{"compound": "K2MnO4", "space_group": "Pnma", "method": "HSE06", "calculated least direct gap [eV]": 1.83}